Computed values

Formula	Symmetry	System	Method	Result
InAlPAs	Pmm2	at 1 GPa	PET-OMAD-S (machine-learned potential)	volume per atom 24 Å³ per atom
Li3Cd	Fm-3m	-	WC	DOS within ~0.2 eV of EF 0.453 states/eV per atom; ⟨vF⟩ 7.712 10⁵ m/s